{"compound": "Cd2HgS2Te", "space_group": "I-4m2", "method": "DFT-r2SCAN", "lattice constant a [Å]": 4.355, "lattice constant c [Å]": 18.11}
{"compound": "MgV4S8", "space_group": "F-43m", "system": "(001) surface, 4.9 Å film", "method": "HISS", "remark": "doubtful: the cells may be in different spin or electronic states, so their differences needn't come from the stated change", "electron affinity [eV]": 5.2}
{"compound": "CoS", "space_group": "P-3m1", "method": "DFT-r2SCAN", "density of states within about 0.4 eV of the Fermi level [states/eV per atom]": 0.612}
{"compound": "CaPb", "space_group": "P4/mmm", "system": "(110) surface, 20.1 Å film", "method": "DFT-r2SCAN", "mean distance to the nearest neighbour [Å]": 3.380, "distance between the film's outermost nuclei [Å]": 17.91, "shortest distance between two atoms [Å]": 3.354}
{"compound": "Ta2W4Mo", "space_group": "Cm", "system": "(010) surface, 6.7 Å film", "method": "DFT-PBEsol", "surface energy [J/m2]": 3.4}
{"compound": "Al4PAsSb2", "space_group": "P3m1", "system": "(11-20) surface, 8.3 Å film", "method": "DFT-r2SCAN", "ionization energy [eV]": 5.3}
{"compound": "CoI3", "space_group": "C2/m", "method": "DD-r2SCANH", "calculated widest gap near the Fermi level [eV]": 1.619, "calculated gap between filled and empty levels [eV]": 1.619}
{"compound": "CaPtAl4", "space_group": "Cmcm", "system": "(110) surface, 4.0 Å film", "method": "DFT-PBEsol", "surface energy [J/m2]": 1.4}
{"compound": "AgCuIn2Se4", "space_group": "I-42m", "system": "(100) surface, 5.9 Å film", "method": "DFT-r2SCAN", "ionization energy [eV]": 5.6}
{"compound": "AgIn5Sb", "space_group": "I4mm", "system": "(100) surface, 8.2 Å film", "method": "DFT (LDA)", "remark": "doubtful: the cells may differ in a second way, such as a distortion that only some of them made, so their differences needn't come from the stated change", "work function [eV]": 4.1}
{"compound": "ScCoFeGe2", "space_group": "I-4m2", "system": "Zn on the Fe site, 1 in 5", "method": "HISS", "density of states within about 0.4 eV of the Fermi level [states/eV per atom]": 0.293}
{"compound": "Ir4Co", "space_group": "I4/m", "system": "(110) surface, 12.6 Å film", "method": "HSE12s", "remark": "doubtful: it includes the strain energy of another functional's geometry", "surface energy [J/m2]": 3.3}